| Formula | Space group | Case | Method | Result |
|---|---|---|---|---|
| Fe2B3 | Cmcm | - | r2SCAN | bulk modulus 220 GPa |
| LiTcO4 | P21/c | - | r2SCAN | bulk modulus 26 GPa |
| CaSiAs2S6 | P1 | - | r2SCAN | calculated density 2.47 g/cm3; energy above the lowest-energy combination of other phases 41 meV per atom; E_coh 3.80 eV atom⁻¹ |
| ZnMn2S3 | Cmc21 | - | HSE06 | calculated band gap 3.87 eV |
| Mn3Fe2Ir2Ga | P-4m2 | - | r2SCAN | net magnetic moment μ 0.30 μB per atom |
| In2MoO5 | P2_1/c | - | r2SCAN+U | E_f -1.90 eV atom⁻¹ |
| Ta2MnB4(114) slab | Immm | - | r2SCAN | surface energy per unit area 2.92 J m-2 |
| K2Cu4Fe2S5 | I4/mmm | double counting: fixed, bands: pbesol, kelvin: 600 | PBEsol+DMFT at 600 K with a fixed double counting, paramagnetic | gap in the paramagnetic DMFT spectral function 0.0 eV; DMFT quasiparticle mass enhancement m*/mb 1.19; Sommerfeld coefficient γ per formula unit from DMFT 11.4 mJ/(mol K²); largest long-lived local moment along one axis in paramagnetic DMFT 0.26 μ_B; largest DMFT instantaneous on-site magnetic moment (z component) 1.84 μ_B |
| HfTi4N(11-3) slab | C2/c | - | r2SCAN | workfunction 3.44 eV |
| alpha-Sr2CrO4 | - | - | r2SCAN | E_f -2.81 eV atom⁻¹ |
| calcium zirconium selenide | P2_1/m | - | r2SCAN | calculated density 4.42 g/cm3; energy above the lowest-energy combination of other phases 28 meV per atom; E_coh 4.92 eV atom⁻¹ |
| HfPtGe | Pnma | start: HSE06 | G0W0 from HSE06 with spin-orbit coupling | class margin from G₀W₀ quasiparticle energies 1.25 eV; E_inv (G0W0, negative for inverted bands) -2.31 eV; persistent inversion energy in the single-shot GW approximation -1.25 eV |
| MnRu | P-6m2 | - | PBEsol+DMFT at 600 K with a fixed double counting, paramagnetic | gap in the paramagnetic DMFT spectral function 0.0 eV; largest DMFT instantaneous on-site magnetic moment (z component) 2.93 μ_B; largest long-lived local moment along one axis in paramagnetic DMFT 2.20 μ_B |
| iridium(IV) selenide | Pnnm | - | r2SCAN+rVV10 | calculated density 10.02 g/cm3; E_coh 4.64 eV atom⁻¹; total DOS at the Fermi energy 0.86 per eV per atom |
| Pt3RhO5 | P1 | - | r2SCAN | E_f -0.57 eV atom⁻¹ |
| monocalcium gallate | Fd-3m | - | r2SCAN | net magnetic moment μ 0.00 μB per atom |